Within r2SCAN, PtP2 (C2/c, no. 15) is found to have an E_f of -0.68 eV/atom.
Within r²SCAN+D3(BJ), VSbO5 (P4/nmm, no. 129) is found to have a cell volume per atom of 13.2 Å³ per atom.
Na2TiTeO6 (Fm-3m, no. 225) was studied in PBEsol (remark: doubtful), where its direction-averaged hole mass mh (harmonic mean) equals 1.351 m_e.
Zr3Cu2 (I4/mmm, no. 139) (under an applied pressure of 4 GPa) was studied in HSE06, where its frequency of the lowest Γ-point optical mode (negative values denote imaginary frequencies) equals 110.1 cm-1.